PET-OMAD-S (machine-learned potential) predicts that In7PAs2Sb4 (No. 160) has a wavenumber of the lowest-lying optical phonon at the Brillouin zone centre (negative if imaginary) of 20.69 cm⁻¹.